First-principles data

According to r2SCAN on HSE06 geometries, N on O's site next to Sr on Hf's site in HfO2 in Pca21 (charge 0, spin 1/2, on the O site with 3 Hf at a mean 2.10 Å, about C1 symmetry, nucleus: Sr with 7 O at 2.34 to 2.92 Å and 1 N at 2.71 Å, part of the defect, 2.71 Å from the atom with the most spin) (remark: the electron may be partly the host's own; the isotropic part lacks core polarization) has an isotropic HFC of ⁸⁷Sr of 0.65 MHz and an axial part (A∥ − A$_{iso}$)/2 of the ⁸⁷Sr hyperfine interaction of -0.36 MHz.